Computed values

Calculations on HfIr2Cu [I4/mmm, no. 139] (in the TaIr2Cu lattice) with DFT-HSE06 yield a calculated energy band gap of 0.0 eV. Calculations on Mg2Pt3As [R-3m] with DFT-HSE06 yield a calculated energy band gap of 0.0 eV. With DFT-HSE06, we obtain for PbCd3Se3Te [Pmm2, no. 25] a calculated energy band gap of 1.8 eV. Calculations on YSc2In2N5 [Cm, no. 8] (biaxially strained by +3% in the (001) plane) with r²SCAN+D3(BJ) yield a calculated energy band gap of 1.6 eV. With DFT-HSE06, we obtain for PbSnSSe [R3m] (+2.4% biaxial strain in the (0001) plane, other dimensions held) (remark: doubtful: the cells may differ in a second way, such as a distortion that only some of them made, so their differences needn't come from the stated change) a calculated energy band gap of 0.7 eV. With DFT-HSE06, we obtain for WO3 [P4/nmm] a calculated energy band gap of 1.8 eV. When WO3 (P21/c) is measured, the band gap is 2.7 eV (indirect). With DFT-r2SCAN, we obtain for AlPbO3 [P-31m, no. 162] a calculated energy band gap of 0.5 eV. Calculations on HfZr3C2N2 [Pmmm] (on the lattice of HfTi3C2N2) with HSE12 yield a calculated energy band gap of 0.0 eV.